Calculated properties

1. rutile TiO₂/HfO₂ (100) superlattice, 1 and 1 cation planes in turn, stress-free, space group Cmm2, the ideal rutile cell's axes, single domain at 0 K and fixed strain: DFT (LDA) (remark: the same calculation in r2SCAN+rVV10 missed its lab check; the cell is polar, so this may be a frozen ferroelectric's response; undoped rutile TiO2 comes out much too soft) mean static relative permittivity 36.1, ε_⊥(ω = 0) normal to the layers 37.6, static relative permittivity along the a axis 37.6, static dielectric constant along b 37.6, c-axis static dielectric constant 33.2
2. monoclinic (P21/c) HfO2 with N on 1.56% of the anion sites and F on 1.56% of the anion sites, Hf₃₂O₆₂NF supercell, zero stress: DFT-PBEsol direction-averaged clamped-strain static permittivity 18.1, lowest principal static κ at fixed strain 15.0, second-largest principal static permittivity at constant strain 18.8, maximum principal static dielectric constant, strain-clamped 20.4
3. Ta,N-codoped polar orthorhombic HfO₂ (Pca2₁) with Ta on 12.5% of cation sites and N on 6.25% of anion sites, σ = 0, single SQS configuration, Hf₂₈Ta₄O₆₀N₄: DFT-r2SCAN direction-averaged clamped-strain static permittivity 23.5, ε_11^S (static, a = long axis) 20.7, ε_22(0), electronic plus ionic, at fixed strain 24.9, polar-axis (c) static dielectric constant, strain-clamped 24.8
4. Sc,Nb-codoped polar orthorhombic ZrO₂ (Pca2₁) with 6.25% Sc and 6.25% Nb on the cation sites, σ = 0, single SQS configuration, Zr₂₈Sc₂Nb₂O₆₄: DFT-r2SCAN direction-averaged clamped-strain static permittivity 26.7, ε_11^S (static, a = long axis) 22.4, ε_22(0), electronic plus ionic, at fixed strain 28.9, polar-axis (c) static dielectric constant, strain-clamped 28.7
5. CaHfO₃ in its perovskite form, (110) thin film at a biaxial misfit strain of -2%, Pnma symmetry, a ≤ b in pseudocubic notation, single-domain state at 0 K, mechanically clamped: DFT (LDA) (remark: not checked against measurements) mean static relative permittivity 25.2, static relative permittivity along the film normal 23.9, static relative permittivity along the a axis 23.5, static dielectric constant along b 23.5, c-axis static dielectric constant 28.6
6. TiO₂ (anatase, 16 f.u.) with Y on 1 of the Ti sites and F on 1 of the O sites, lowest arrangement found, stress-free, space group Pm, the ideal anatase cell's axes a ≤ b, single domain at 0 K and fixed strain: DFT (LDA) (remark: the same calculation in r2SCAN+rVV10 missed its lab check; the cell is polar, so this may be a frozen ferroelectric's response; its symmetry isn't settled) mean static relative permittivity 59.3, static relative permittivity along the a axis 61.8, static dielectric constant along b 90.3, c-axis static dielectric constant 25.8
7. Hf₀.₅Zr₀.₅O₂:Ce (6.25 cat%) in the monoclinic P21/c phase, coherent with the (111) plane of the polar phase at -1% biaxial strain, in its own most stable orientation, one SQS supercell (Hf₁₅Zr₁₅Ce₂O₆₄): DFT-r2SCAN (remark: not checked against measurements; the monoclinic phase is strongly distorted) direction-averaged clamped-strain static permittivity 26.9, ε_r,⊥ (static, clamped), long axis ~55° and twofold axis ~55° to the film's normal, normal within its acute angle 24.6, average ion-clamped dielectric constant ε_∞ 4.82, lowest principal static κ at fixed strain 17.3, second-largest principal static permittivity at constant strain 24.9, maximum principal static dielectric constant, strain-clamped 38.5
8. tetragonal polymorph of HfO₂ (P42/nmc) with cerium replacing 6.25% of the host cations, coherent with the (111) plane of the polar phase at -2% biaxial strain, in its own most stable orientation, one SQS supercell (Hf₃₀Ce₂O₆₄): r2SCAN+rVV10 (remark: this method missed its lab check; the tetragonal cell is distorted, and is tetragonal only on average) direction-averaged clamped-strain static permittivity 23.3, out-of-plane static permittivity at fixed strain, fourfold axis about 55° from the film normal 19.5, lowest principal static κ at fixed strain 16.3, second-largest principal static permittivity at constant strain 22.8, maximum principal static dielectric constant, strain-clamped 30.7
9. O-deficient, Ca-doped monoclinic Hf₀.₅Zr₀.₅O₂ (P21/c), 3.12% of cation sites holding Ca and 1.56% of O sites empty for charge neutrality, coherent with the (001) plane of the polar phase at -3% biaxial strain, in its own most stable orientation, one SQS supercell (Zr₁₆Hf₁₅CaO₆₃): DFT (LDA) (remark: not checked against measurements) direction-averaged clamped-strain static permittivity 17.2, static ε^S_33 in the film frame, long axis along the normal and twofold axis in the plane 14.9, average ion-clamped dielectric constant ε_∞ 5.14, lowest principal static κ at fixed strain 14.7, second-largest principal static permittivity at constant strain 18.0, maximum principal static dielectric constant, strain-clamped 19.1
10. ZrO₂ in the monoclinic P21/c phase with cation-site fractions of 12.5% Y and 6.25% Ge and a compensating O-site vacancy fraction of 3.12%, σ = 0, single SQS configuration, Zr₂₆Y₄Ge₂O₆₂: r2SCAN+rVV10 direction-averaged clamped-strain static permittivity 18.8, lowest principal static κ at fixed strain 16.5, second-largest principal static permittivity at constant strain 19.2, maximum principal static dielectric constant, strain-clamped 20.7
11. monoclinic (P21/c) Hf0.5Zr0.5O2 with S on 3.12% of the anion sites, σ = 0, single SQS configuration, Hf₁₆Zr₁₆O₆₂S₂: DFT-HSE06 direction-averaged clamped-strain static permittivity 19.3, lowest principal static κ at fixed strain 16.2, second-largest principal static permittivity at constant strain 20.1, maximum principal static dielectric constant, strain-clamped 21.6
12. (Ca, Nb) co-doped monoclinic Hf₀.₅Zr₀.₅O₂ (P21/c) with 6.25% Ca and 12.5% Nb on the cation sites, σ = 0, single SQS configuration, Hf₁₃Zr₁₃Nb₄Ca₂O₆₄: r2SCAN+rVV10 direction-averaged clamped-strain static permittivity 19.8, lowest principal static κ at fixed strain 15.9, second-largest principal static permittivity at constant strain 20.9, maximum principal static dielectric constant, strain-clamped 22.6
13. Ruddlesden-Popper Sr₃Ti₂O₇ with 2 La_Sr + 2 Sc_Ti in a supercell of 2 formula units, lowest arrangement found, stress-free, space group P-1, the ideal Ruddlesden-Popper cell's axes a ≤ b, single domain at 0 K and fixed strain: DFT (LDA) (remark: the same calculation in r2SCAN+rVV10 missed its lab check) mean static relative permittivity 32.7, static relative permittivity along the a axis 37.4, static dielectric constant along b 32.7, c-axis static dielectric constant 28.0
14. monoclinic (P21/c) ZrO2 with Y on 12.5% of the cation sites and compensating vacancies on 3.12% of the O sites, with the dopants clustered on neighbouring sites, stress-free, Zr28Y4O62 cell: DFT-HSE06 direction-averaged clamped-strain static permittivity 18.7, average ion-clamped dielectric constant ε_∞ 4.35, lowest principal static κ at fixed strain 16.4, second-largest principal static permittivity at constant strain 18.9, maximum principal static dielectric constant, strain-clamped 20.8
15. Hf₀.₅Zr₀.₅O₂:Ti (25 cat%) in the monoclinic P21/c phase, σ = 0, single SQS configuration, Hf₁₂Zr₁₂Ti₈O₆₄: r2SCAN+rVV10 direction-averaged clamped-strain static permittivity 22.8, lowest principal static κ at fixed strain 17.1, second-largest principal static permittivity at constant strain 23.8, maximum principal static dielectric constant, strain-clamped 27.5
16. HfO₂:Sc (Pca2₁, 12.5% cation-site substitution, 3.12% of O sites vacant for charge balance), σ = 0, single SQS configuration, Hf₂₈Sc₄O₆₂: DFT-r2SCAN direction-averaged clamped-strain static permittivity 21.8, ε_11^S (static, a = long axis) 19.5, ε_22(0), electronic plus ionic, at fixed strain 22.0, polar-axis (c) static dielectric constant, strain-clamped 23.9